Calculated properties

r²SCAN ΔSCF run on amorphous InGaZnO4, Zn atom (neighbours O at 2.04, 2.07, 2.08 and 2.11 Å; H at 1.71 Å; nearest metal Zn at 2.66 Å; 1.71 Å from the defect) at interstitial H (charge -1; as H on metal; nearest metals Zn at 1.7 Å, In at 1.9 Å, Zn at 2.4 Å, In at 3.1 Å and Ga at 3.5 Å) (remark: not checked against measurements; a learned potential made the glass; usually not the lowest form at this charge; without the cell's charged background, about 0.2 eV higher per unit of positive charge) finished: zinc 2p core-level binding energy minus its mean value in the film without defects = -0.10 eV
LAK ΔSCF on r²SCAN geometries run on amorphous In-Zn-O with In:Zn = 1:5, Zn atom (neighbours O at 1.86, 1.93 and 1.96 Å; nearest metal Zn at 2.85 Å; 3.99 Å from the defect) at interstitial H (charge +1; as a hydroxyl; nearest metals Zn at 2.3 Å, Zn at 2.4 Å, Zn at 2.4 Å, Zn at 2.5 Å and Zn at 2.9 Å) (remark: not checked against measurements; a learned potential made the glass; includes a lasting rearrangement of the glass; without the cell's charged background, about 0.2 eV higher per unit of positive charge) finished: zinc 2p core-level binding energy minus its mean value in the film without defects = 0.57 eV
HSE06 ΔSCF on r²SCAN geometries run on amorphous multicomponent oxide with In, Ga and Zn cations in a mole ratio of 5:1:6, Zn atom (with a share of the trapped electrons; neighbours O at 1.93, 2.08 and 2.13 Å; nearest metal Zn at 2.46 Å; 1.64 Å from the defect) at an O vacancy holding one H (charge -1; as H on metal; the missing O was bonded to 1 In and 3 Zn; nearest metals Zn at 1.6 Å, Zn at 1.8 Å, In at 2.0 Å, Zn at 2.2 Å and Zn at 3.1 Å) (remark: not checked against measurements; a learned potential made the glass; it may ionize in a larger cell; metals trap two of the electrons, and in HSE06 such forms are almost never as stable as charge +1; without the cell's charged background, about 0.2 eV higher per unit of positive charge) finished: zinc 2p core-level binding energy minus its mean value in the film without defects = -0.34 eV